Simulation summary

NbS3-I [P-1]; r²SCAN+rVV10; elastic constant (C24): -0.5 GPa; elastic constant (C25): 0.9 GPa; elastic constant (C26): -0.2 GPa; elastic constant (C34): 1.0 GPa; elastic constant (C35): 1.6 GPa; elastic constant (C36): 0.0 GPa